1. Ca3GaAs3 in Pnma, (001) surface plane: r2SCAN surface energy 0.61 J/m²
2. Sc2Pt in Pnma, (210) surface plane: r2SCAN surface energy 1.49 J/m²
3. InSbSi2Te6 in R3, (0001) surface: r2SCAN+rVV10 surface energy 0.15 J/m²
4. Sc5C in R-3m, (10-17) surface plane: r2SCAN surface energy 1.28 J/m²
5. Zr3PbC in Pnma, (100) surface: r2SCAN surface energy 1.70 J/m²
6. CdO in Pm-3m, (210) surface plane: r2SCAN (remark: perhaps lowered by a distortion) surface energy 0.73 J/m² [expt.: CdO (Fm-3m): mean surface energy = 0.5 J/m² (rough surface enthalpy from heat of dissolution of powder, heat of solution calorimetry)]
7. Gd2PdAl3 in P21/m, (201) surface plane: r2SCAN surface energy 1.33 J/m²
8. Sc3SiN in P4/mbm, (111) surface plane: r2SCAN surface energy 1.55 J/m²
9. BiSc(BO3)2 in R-3, (01-12) surface plane: r2SCAN+rVV10 surface energy 0.96 J/m²
10. eta2-CuAl in C2/m, (10-1) surface: PBEsol surface energy 1.51 J/m²
11. Hf15RuO32 in P1, (1-11) surface plane: r2SCAN (remark: may be polar) surface energy 1.57 J/m²
12. Ti3Sn5S12 in Pm, (10-2) surface plane: r2SCAN+rVV10 (remark: may be polar) surface energy 0.36 J/m²
13. InSnBi in Pnma, (001) surface plane: r2SCAN+rVV10 surface energy 0.49 J/m²
14. LiSnTe2 in R-3m, (10-17) surface plane: r2SCAN+rVV10 surface energy 0.41 J/m²
15. Ba3Pb2S7 in P21/c, (010) surface: r2SCAN+rVV10 surface energy 0.43 J/m²
16. BaPbTi2O6 in Amm2, (001) surface plane: r2SCAN surface energy 0.83 J/m²